Computed values

chalcopyrite ZnSnN₂ ((001) plane strained biaxially by +0.5%) was studied in PET-MAD-S 1.6 (machine-learned potential), where its volume per atom equals 13.5 A^3/atom.
Within r2SCAN+rVV10, NiAg₂In (space group I4/mmm) is found to have a formation energy of 0.06 eV/atom.
Within HSE06+D3(BJ), ZrTaSnS₆ (space group P3m1) is found to have a D(E) averaged from about 0.2 eV below to about 0.2 eV above E_F of 0.223 states/eV per atom, a G_Hill of 32.88 GPa, a Young's modulus (Voigt–Reuss–Hill average) of 80.55 GPa, an elastic stiffness coefficient c11 of 156.0 GPa, an elastic stiffness coefficient c12 of 39.38 GPa and an elastic stiffness coefficient c13 of 13.80 GPa.
AcZn₂PN₄ (space group I-42m) was studied in PBEsol, where its θ_D^el equals 449.3 K.
Within HSE06, AgPO₃ (space group C2/m) is found to have a calculated band-gap energy of 1.93 eV.
Within PET-OMat-S (machine-learned potential), InAl₃P₃As (space group Amm2) (at 0.5 GPa) is found to have an isotropic average of the lattice thermal conductivity tensor at 300 K of 23.57 W/m-K and an average lattice thermal conductivity of the isotopically pure crystal at 300 K of 23.61 W/m-K.
Within PET-MAD-S 1.6 (machine-learned potential), FrBr₂ (space group C2/m) is found to have a lowest ω_opt(Γ) (< 0 if imaginary) of 21.52 cm^-1.
Ga₄AsPSb₂ (space group I-4) was studied in r2SCAN, where its effective mass of electrons equals 0.05 mₑ.
Within PBEsol, In3NAs2 (space group P3m1) (-1.5% uniaxial strain along [0001]) is found to have a D(E) averaged from about 0.2 eV below to about 0.2 eV above E_F of 0.126 states/eV per atom, a ΔE vs. the undeformed cell of 1.818 meV atom⁻¹ and a longitudinal stress in uniaxial tension (+) or compression (−) of -1.577 GPa.
BaAl3Si (space group I4mm) was studied in PET-MAD-S 1.6 (machine-learned potential) (remark: without LO-TO splitting), where its highest phonon wavenumber at q = 0 (without LO–TO splitting) equals 330 cm^-1.
Within AM05, SrPd2Al (space group P63/mmc) is found to have a volume per atom of 21.5 A^3/atom.
PtIn₂ (space group I4/mcm) was studied in PBEsol, where its orientationally averaged unscreened plasma frequency equals 6.553 eV, its in-plane Drude plasma frequency equals 6.938 eV, its ω_p ∥ c equals 5.705 eV, its orientation-averaged ρλ product equals 11.18 10⁻¹⁶ Ω m², its product of resistivity and electron mean free path in the ab plane equals 10.24 10⁻¹⁶ Ω m² and its ρ × λ parallel to the c axis equals 13.66 10⁻¹⁶ Ω m².
BaGeO₃ (space group R-3) ((11-20) plane strained biaxially by -0.5%) was studied in HISS, where its calculated direct band gap equals 6.285 eV.
LiTaF₆ (space group Fm-3m) was studied in PBEsol, where its volume per atom equals 15.2 A^3/atom.
B₅N₃P₂ (space group Imm2) was studied in mBEEF, where its effective mass of electrons equals 0.41 mₑ.
Within GW (G0W0@r2SCAN), Y₂AlInBr₈ (space group P-1) is found to have a calculated direct band gap of 3.418 eV.
Sr4SeTe3 (space group Cmmm) was studied in HSE06, where its calculated direct band gap equals 2.516 eV.
Within r2SCANh, In2Sb2SeSTe4 (space group Cm) (remark: doubtful: it includes the strain energy of another functional's geometry) is found to have a ΔH_mix relative to InSbSeTe₂ (C2/m) and InSbSTe₂ (C2/m) of 3.526 meV atom⁻¹.
Within r2SCAN, AgCuHgSnSe₄ (space group I-4) (remark: doubtful) is found to have a κ_L perpendicular to c at 300 K of 1.031 W/m-K.
Ta₂MoZn (space group P4/mmm) was studied in PBEsol+DMFT, where its long-time d-shell moment in the paramagnet (maximum over sites) equals 0.051 μB, its maximum instantaneous local moment of a d shell equals 1.668 μB and its mass enhancement m*/m equals 1.017.
WSTe (space group R3m) ((0001) plane strained biaxially by -0.5%) was studied in PET-MAD-S 1.6+D3(BJ) (machine-learned potential), where its volume per atom equals 21.0 A^3/atom.
Within HSE06, Ga₂Al₂PSb₂As (space group C2) is found to have a calculated direct band gap of 1.648 eV.
Zr₈LiPdAg₂ (space group I4/mmm) was studied in PET-OMat-S (machine-learned potential), where its volume per atom equals 20.9 A^3/atom.
Within HSE06, Ni₅Sb (space group Cmmm) is found to have a D(E) averaged from about 0.4 eV below to about 0.4 eV above E_F of 0.671 states/eV per atom.
RbK₃Na₂P₂ (space group P3m1) was studied in r2SCAN+SOC, where its formation energy equals -0.39 eV/atom.
Ca₆ZrSe₈ (space group Fm-3m) ((001) plane strained biaxially by -0.75%) was studied in r2SCAN, where its volume per atom equals 26.9 A^3/atom.
Within r2SCAN, Mg₃Hg₃S₄Se₂ (space group P3m1) (cell parameters taken from Cd₃Hg₃S₄Se₂) is found to have a lowest ω_opt(Γ) (< 0 if imaginary) of 20.34 cm^-1.
Within r2SCAN, KLuSe₂ (space group P-3m1) is found to have a lowest ω_opt(Γ) (< 0 if imaginary) of 81.00 cm^-1, an orientationally averaged electronic relative permittivity ε_r,∞ of 4.967, a static refractive index n(0) averaged over directions of 2.229 and an optical birefringence (extraordinary minus ordinary) of -0.288.
NbTeS4 (space group C2/m) was studied in r2SCAN+rVV10 (remark: doubtful: it includes the strain energy of another functional's geometry), where its formation energy equals -0.54 eV/atom.
Within PBEsol, Ga3PAs2 (space group I-4m2) (-1.2% biaxial strain in the (001) plane) is found to have a calculated band-gap energy of 0.90 eV.
AgBS₂ (space group I-42d) ((001) plane strained biaxially by -2%) was studied in PBEsol on HSE06 bands + spin-orbit coupling, where its isotropically averaged electron mobility μ_e at 300 K equals 319.8 cm²/Vs, its mean electron mobility in the plane of strain at 300 K equals 309.4 cm²/Vs, its mobility of electrons along the normal to the strained plane at T = 300 K equals 340.6 cm²/Vs, its directionally averaged hole mobility at 300 K equals 64.45 cm²/Vs, its hole mobility at 300 K averaged over directions in the strained plane equals 73.62 cm²/Vs and its hole mobility perpendicular to the strained plane at 300 K equals 46.12 cm²/Vs.
Nb3HfCN3 (space group P4mm) was studied in MACE-MPA-0 (machine-learned potential), where its elastic stiffness coefficient c44 equals 60.31 GPa, its Voigt-Reuss-Hill Poisson ratio ν_VRH equals 0.344, its speed of sound (longitudinal, polycrystalline) equals 6.885 km/s, its polycrystalline transverse sound velocity equals 3.357 km/s and its θ_D^el equals 500.4 K.